SrNiSO2 [Cmcm, #63] was studied in PBEsol (remark: doubtful: the cell and its end members may not have kept one structure), where its energy of mixing from SrNiO3 and SrNiS3 in the P63/mmc structure equals 108.6 meV/atom.
Within PBEsol, Sr2Ni2S5O [Amm2, #38] (remark: doubtful: the cell and its end members may not have kept one structure) is found to have an energy of mixing from SrNiO3 and SrNiS3 in the P63/mmc structure of 33.28 meV/atom.